Within LDA + Kubo-Greenwood on PBEsol geometries, disorder due to antisite defects in PtSi (platinum silicide) (Pnma) (degree of long-range order η = 0.90, 1 for perfect order, 0 for a random alloy, no lattice vibrations, isotropic average) (remark: not checked against measurements; the perfect host distorts too; part may come from the host's own distortion) is found to have a residual resistivity of 121 μΩ cm.
the reaction Ni(Cp)* → Ni(cyclo[CCHCHCHCH])* + H* on Ni/Si-terminated NiSi(111) was studied in RPBE//rev-vdW-DF2 (remark: this method puts whole depositions too far uphill), where its reaction energy (each species adsorbed separately) equals -0.04 eV.